[PBEsol+DMFT] orthorhombic GaNi2Y2 (Immm, No. 71), -1.5% (001) biaxial strain: largest persistent d-electron local moment in the paramagnet = 0.038 μ_B, largest instantaneous d-shell magnetic moment = 1.012 μ_B, m*/m_band = 1.139
[PBEsol+DMFT] tetragonal TiSiC2 (P-4m2, No. 115): largest persistent d-electron local moment in the paramagnet = 0.032 μ_B, largest instantaneous d-shell magnetic moment = 1.441 μ_B
[PBEsol+DMFT] cubic InTi3N (Pm-3m, No. 221): largest persistent d-electron local moment in the paramagnet = 0.248 μ_B, largest instantaneous d-shell magnetic moment = 1.619 μ_B, m*/m_band = 1.321
[PBEsol+DMFT] NbMo2CrO6 (R3), on the lattice of VMo2CrO6: largest persistent d-electron local moment in the paramagnet = 0.525 μ_B, largest instantaneous d-shell magnetic moment = 1.913 μ_B, m*/m_band = 1.387